First-principles data

Compound	Case	Functional	Integrated spin density on the O atom (Hirshfeld partitioning)	Lowest integrated spin density on a single Cl atom (Hirshfeld partitioning)	max. Hirshfeld spin on any one Cl atom	Hirshfeld spin population on the dimethylamine ligand
gaseous WOCl4(NHMe2)⁻	doublet, anion of: tetrachloro(dimethylamine)oxotungsten	ωB97X-D3(BJ)	-0.04	0.05	0.06	0.01